We ran PBEsol (partly with r²SCAN force constants) + T-matrix on a Pd_C center in 4H-SiC (4H, C(h) site, q = +2) (remark: not checked against measurements; the defect's scattering is probably a little low; a weak resonance can come from the cell's size; from a small supercell, whose images affect the defect strongly) and found that its resonance frequency for phonon scattering is 1.9 THz.

We ran PBEsol (partly with r²SCAN force constants) + T-matrix on an As_B center in cubic BP (in the q = +2 charge state) (remark: not checked against measurements; from a small supercell, whose images affect the defect strongly) and found that its resonance frequency for phonon scattering is 4.7 THz.

We ran PBEsol (partly with r²SCAN force constants) + T-matrix on a Sb_Si center in zinc blende GeSi (ordered structure, +1 charge state) (remark: not checked against measurements; the real, disordered material conducts heat much less well) and found that its resonance frequency for phonon scattering is 2.0 THz.

We ran PBEsol (partly with r²SCAN force constants) + T-matrix on a P_O center in MgO (in the q = -1 charge state) (remark: not checked against measurements; the defect's scattering is probably a little low; a weak resonance can come from the cell's size) and found that its resonance frequency for phonon scattering is 5.5 THz.

We ran PBEsol (partly with r²SCAN force constants) + T-matrix on Fe on B's site in BN (space group F-43m) (charge +1) (remark: not checked against measurements; the defect's scattering is probably a little low; a weak resonance can come from the cell's size; from a small supercell, whose images affect the defect strongly) and found that its resonance frequency for phonon scattering is 7.5 THz.

We ran PBEsol (partly with r²SCAN force constants) + T-matrix on V_O in rutile SnO2 (space group P42/mnm) (charge-neutral) (remark: not checked against measurements; a lower structure may have been missed; this charge state may not be the stable one) and found that its resonance frequency for phonon scattering is 1.7 THz.

When a Si_Ga center in GaSb (in the q = +1 charge state) is calculated with r²SCAN + T-matrix (remark: not checked against measurements; the defect's scattering is probably a little low; a weak resonance can come from the cell's size), the resonance frequency for phonon scattering is 2.6 THz.

We ran PBEsol (partly with r²SCAN force constants) + T-matrix on a K_Ga center in GaN (in the q = -2 charge state) (remark: not checked against measurements; the defect's scattering is probably a little low; a weak resonance can come from the cell's size) and found that its resonance frequency for phonon scattering is 2.6 THz.

We ran r²SCAN + T-matrix on a H_i center in cubic AlP (in the q = +1 charge state) (remark: not checked against measurements; the defect's scattering is probably a little low; a weak resonance can come from the cell's size; rough, as an atom is too loosely held to be harmonic) and found that its resonance frequency for phonon scattering is 1.4 THz.

We ran HSE06 (partly with r²SCAN force constants) + T-matrix on a N_i center in C (space group Fd-3m) (in the q = +1 charge state) (remark: not checked against measurements; from a small supercell, whose images affect the defect strongly) and found that its resonance frequency for phonon scattering is 8.5 THz.

We ran HSE06 (partly with r²SCAN force constants) + T-matrix on W on In's site in ZnInGaO4 (space group R3m) (ordered model, charge +3) (remark: not checked against measurements; the defect's scattering is probably a little low; a weak resonance can come from the cell's size; the change in the bonds probably reaches beyond the atoms calculated; the real, disordered material conducts heat much less well) and found that its resonance frequency for phonon scattering is 1.5 THz.

When an O_Ge center in Ge (defect charge -1, 1 unpaired spin, O shifted off its lattice site, akin to an interstitial-vacancy complex) is calculated with HSE06 (partly with r²SCAN force constants) + T-matrix (remark: not checked against measurements; leaves out scattering by the defect's spin or reorientation; from a small supercell, whose images affect the defect strongly; rough, as an atom is too loosely held to be harmonic), the resonance frequency for phonon scattering is 1.5 THz.

We ran r²SCAN + T-matrix on a C_Si center in Si (charge-neutral) (remark: not checked against measurements) and found that its resonance frequency for phonon scattering is 7.1 THz.

We ran r²SCAN + T-matrix on a Ga_Al center in α-Al2O3 (space group R-3c) (charge state -2, Ga relaxed off-center) (remark: not checked against measurements; the defect's scattering is probably a little low; a weak resonance can come from the cell's size) and found that its resonance frequency for phonon scattering is 3.3 THz.

When Ni on B's site in cubic BAs (space group F-43m) (charge -1, 2 unpaired electrons) is calculated with HSE06 (partly with r²SCAN force constants) + T-matrix (remark: not checked against measurements; leaves out scattering by the defect's spin or reorientation; from a small supercell, whose images affect the defect strongly; rough, as an atom is too loosely held to be harmonic), the resonance frequency for phonon scattering is 0.44 THz.

We ran HSE06 (partly with r²SCAN force constants) + T-matrix on a Cu_i center in GaAs (in the q = +1 charge state) (remark: not checked against measurements; the defect's scattering is probably a little low; a weak resonance can come from the cell's size; rough, as it relaxed to another structure than r2SCAN's; that move may be an artifact of one k-point) and found that its resonance frequency for phonon scattering is 1.5 THz.

We ran HSE06 (partly with r²SCAN force constants) + T-matrix on a Hf_Ge center in rutile GeO2 (charge-neutral) (remark: not checked against measurements) and found that its resonance frequency for phonon scattering is 2.1 THz.

When C on Al's site in AlSb (space group F-43m) (charge +1) is calculated with HSE06 (partly with r²SCAN force constants) + T-matrix (remark: not checked against measurements; the defect's scattering is probably a little low; a weak resonance can come from the cell's size), the resonance frequency for phonon scattering is 3.2 THz.

When interstitial As in wurtzite AlN (space group P63mc) (charge -1) is calculated with r²SCAN + T-matrix (remark: not checked against measurements; the defect's scattering is probably a little low; a weak resonance can come from the cell's size; rough, as an atom is too loosely held to be harmonic), the resonance frequency for phonon scattering is 1.8 THz.

When a Hf_Ga center in GaP (in the q = +1 charge state) is calculated with PBEsol (partly with r²SCAN force constants) + T-matrix (remark: not checked against measurements; the defect's scattering is probably a little low; a weak resonance can come from the cell's size; from a small supercell, whose images affect the defect strongly), the resonance frequency for phonon scattering is 1.8 THz.

We ran PBEsol (partly with r²SCAN force constants) + T-matrix on interstitial Zn in bixbyite In2O3 (space group Ia-3) (charge +2) (remark: not checked against measurements; the defect's scattering is probably a little low; a weak resonance can come from the cell's size) and found that its resonance frequency for phonon scattering is 1.7 THz.